Calculated properties

PBEsol + non-self-consistent spin-orbit coupling on rescaled r2SCAN geometries run on Ta [Im-3m], unsupported (111) film with a thickness of 2.96 nm, made, 31-atomic-layer film with current flowing along [10-1] at 300 K (remark: not checked against measurements; functionals differ widely on its moments) finished: width-normalised ballistic conductance for a chemical potential shift of -0.2 eV = 34.0 G₀/nm, width-normalised ballistic conductance for a chemical potential shift of -0.1 eV = 30.4 G₀/nm, width-normalised ballistic conductance for a chemical potential shift of +0.1 eV = 27.6 G₀/nm, width-normalised ballistic conductance for a chemical potential shift of +0.2 eV = 26.8 G₀/nm
r2SCAN molecular dynamics run on SiO2 (amorphous, 1.4 free OH/nm²), one impact of a neutral 25 eV H atom, θ = 0° from the surface normal, impact parameter b = 0.34 Å (O, depth 0.6 Å) and 1.46 Å (Si, depth 1.2 Å), T_slab = 0 K, depth = 0 at the topmost host atom, negative above (remark: one trajectory, not a mean; a learned potential made the glass) finished: slab KE at t = 0.1 fs = 0.00 eV, slab KE at t = 1 fs = 0.00 eV, slab KE at t = 2 fs = 0.00 eV, slab KE at t = 2.9 fs = 0.00 eV, slab KE at t = 3.8 fs = 0.49 eV, slab KE at t = 4.1 fs = 1.60 eV
DFT-PBEsol run on zinc-blende InP [F-43m], V_P-S_P complex, in the most stable geometry along its diffusion pathway (remark: the pair may not be bound; the same calculation in r2SCAN missed its lab check) finished: V_rel (q = +2, E_F = VBM) = -5.3 Å3, charge-state +2 relaxation volume, Fermi level pinned to the conduction band edge = 20.4 Å3
G0W0@ωB97X-D3(BJ)//ωB97X-D3(BJ) run on gaseous IrCp(NH3), name: ammine(cyclopentadienyl)iridium (remark: not checked against measurements) finished: binding energy of occupied level 7, counted from the highest, with levels of like energy grouped = 7.6 eV, binding energy of occupied level 8, counted from the highest, with levels of like energy grouped = 9.0 eV, binding energy of occupied level 9, counted from the highest, with levels of like energy grouped = 9.6 eV, binding energy of occupied level 10, counted from the highest, with levels of like energy grouped = 9.8 eV, binding energy of occupied level 11, counted from the highest, with levels of like energy grouped = 12.6 eV, binding energy of occupied level 12, counted from the highest, with levels of like energy grouped = 12.8 eV
DFT-r2SCAN run on HfO2, primary knock-on oxygen atom, monoclinic baddeleyite, a < b < c, β = 99°, bonded to 4 Hf, 192-atom supercell at 0 K, recoil about 3° off a bond axis, pointing away from that neighbour, 43° from pointing at a bonded neighbour, 129° from the c axis, impact parameter 0.9 Å to the O atom 3.7 Å ahead, single trajectory at 35.7 eV recoil energy (remark: not checked against measurements) finished: max. PE over trajectory frames (perfect lattice taken as zero) = 26.00 eV
DFT-HSE06 run on α-Al2O3 [R-3c], Mg_Al-C_Al complex, charge +2, spin 1, about C1 symmetry, nucleus: O with 2 Al at 1.85 to 1.90 Å and 1 Mg at 1.97 Å, with the most spin finished: a_iso(¹⁷O) = -25.0 MHz, axial component of the ¹⁷O hyperfine tensor, (A∥ − A_iso)/2 = -61.9 MHz, oxygen-17 quadrupole coupling constant (QCC) = -13.7 MHz, electric field gradient asymmetry parameter = 0.10, spin-up minus spin-down electron count in the atom's Voronoi cell = 0.813 electrons, N_s↑ − N_s↓ in the atom's PAW sphere = 0.012 electrons
optB88-vdW//rev-vdW-DF2 run on AlH(CH3) adsorbed on Cl-precovered (5.6 nm⁻²) Al-terminated RuAl(100), periodic surface cell of 1.07 square nanometres (remark: the same calculation in rev-vdW-DF2 missed its lab check on clean surfaces; the search may have missed a lower arrangement of the layer) finished: formation energy relative to Al(s) and CH4(g) = -0.91 eV, shift in adsorption energy vs. the clean surface (positive if weaker) = -0.96 eV
CCSD(T)//ωB97X-D3(BJ) run on IrH(CO)4 + Zn(C2H5)2 → Ir(C2H5)(CO)4 + ZnH(C2H5) (gas-phase ligand exchange) (remark: not checked against measurements) finished: enthalpy of reaction at 298 K = 44.8 kJ mol⁻¹